Relaxed structures from a DFT study of the aqueous cleavage of the Ga-As bond of Ga(OH)2(H2O)-AsH2 (a cluster model of GaAs) by OH⁻; 1 further explicit water, hydrolysis

They can include metastable forms and fragments. Learned potentials proposed many of the starting structures.

The reactants' complex (1 As, 1 Ga, 9 H and 5 O atoms, charge -1, singlet), relaxed in B3LYP-D4 in a continuum of water:
16
pbc="F F F"
O -1.719 0.197 -0.377
Ga -0.265 -0.893 0.12
O 1.159 -0.277 -0.978
O 0.776 2.448 1.582
As -0.566 -3.325 0.065
O 0.201 -0.209 1.825
O 1.103 2.371 -1.234
H -2.555 -0.265 -0.225
H 1.183 -0.749 -1.824
H 0.892 2.527 0.61
H 0.583 1.483 1.712
H -1.948 -3.257 0.712
H -1.146 -3.312 -1.348
H 0.932 -0.711 2.216
H 0.261 2.602 -1.653
H 1.109 1.37 -1.203

The products' complex (1 As, 1 Ga, 9 H and 5 O atoms, charge -1, singlet), relaxed in B3LYP-D4 in a continuum of water:
16
pbc="F F F"
O 0.831 1.599 0.806
Ga -0.933 1.068 0.53
O -1.946 2.54 1.049
O -1.386 -0.447 1.553
As 2.373 -0.696 -2.052
O 0.1 -2.528 0.673
O -1.295 0.605 -1.238
H 1.429 1.06 0.266
H -2.871 2.295 1.195
H -1.23 -0.292 2.497
H 1.016 -1.392 -2.112
H 2.446 -0.781 -0.531
H 1.751 0.695 -2.03
H 0.681 -2.125 0.01
H -0.525 0.166 -1.632
H -0.441 -1.767 1.016

An intermediate (1 As, 1 Ga, 9 H and 5 O atoms, charge -1, singlet), relaxed in B3LYP-D4 in a continuum of water:
16
pbc="F F F"
O -0.703 1.434 1.227
Ga 0.577 0.118 1.314
O 1.149 -0.252 3.034
O 2.088 0.325 0.274
As -0.574 -1.958 0.392
O 0.943 0.834 -2.24
O -1.323 1.591 -1.361
H -0.971 1.55 0.262
H 0.405 -0.274 3.654
H 0.003 1.15 -1.911
H 1.79 0.497 -0.649
H 0.265 -3.187 0.187
H -1.727 -2.517 1.175
H 0.783 0.003 -2.71
H -1.195 -1.799 -0.967
H -1.51 2.485 -1.68

An intermediate (1 As, 1 Ga, 9 H and 5 O atoms, charge -1, singlet), relaxed in B3LYP-D4 in a continuum of water:
16
pbc="F F F"
O -1.551 1.301 -0.797
Ga -1.106 0.267 0.658
O -1.761 0.856 2.274
O -1.432 -1.554 0.474
As 2.026 1.706 -1.932
O 0.863 0.282 0.708
O 1.129 -2.41 0.681
H -0.741 1.531 -1.287
H -1.817 1.823 2.299
H -2.058 -1.882 1.137
H 0.146 -2.313 0.577
H 1.631 0.559 -2.872
H 0.777 2.513 -2.312
H 1.264 0.753 -0.134
H 1.441 -2.77 -0.164
H 1.189 -0.661 0.689
